monoclinic copper nickel sulfide (Cu2NiS3) (#9)
functional: DFT (r2SCAN)
DOS at EF: 0.63 per eV per atom

tetragonal Nb-Co compound NbCo8 (#139)
functional: DFT (r2SCAN)
DOS at EF: 0.82 per eV per atom

CaIn4Sn (Cmcm)
functional: DFT (r2SCAN)
DOS at EF: 0.46 per eV per atom

orthorhombic Am2PN4 (#62)
functional: DFT (r2SCAN)
DOS at EF: 0.55 per eV per atom

orthorhombic neodymium telluride (Nd2Te5) (#63)
functional: r²SCAN+rVV10
DOS at EF: 0.16 per eV per atom

monoclinic Rh-Al compound Rh7Al3 (#12)
functional: DFT (r2SCAN)
DOS at EF: 0.61 per eV per atom

orthorhombic hafnium iron boride (HfFeB4) (#65)
functional: DFT (r2SCAN)
DOS at EF: 0.22 per eV per atom

rhombohedral silver tin telluride (Ag4Sn2Te5) (#166)
functional: r²SCAN+rVV10
DOS at EF: 0.47 per eV per atom

NiPd14Te (Amm2)
functional: DFT (r2SCAN)
DOS at EF: 1.20 per eV per atom

Sc6Ge2SeS3 (C2/m)
functional: DFT (r2SCAN)
DOS at EF: 0.30 per eV per atom

orthorhombic vanadium oxide (V4O9) (#62)
functional: r²SCAN+U
DOS at EF: 0.099 per eV per atom

tetragonal europium osmium iridium silicide (EuOsIrSi2) (#119)
functional: DFT (r2SCAN)
DOS at EF: 0.62 per eV per atom

tetragonal Y-Au-Ga compound YAu2Ga2 (#129)
functional: DFT (r2SCAN)
DOS at EF: 0.41 per eV per atom

cubic nickel cobalt sulfide (Ni3CoS4) (#215)
functional: DFT (r2SCAN)
DOS at EF: 0.62 per eV per atom

monoclinic Ti-Ta-Mo compound Ti6TaMo2 (#12)
functional: DFT (r2SCAN)
DOS at EF: 1.15 per eV per atom

orthorhombic Ba-Sr-In-Ga compound BaSrInGa (#38)
functional: DFT (r2SCAN)
DOS at EF: 0.70 per eV per atom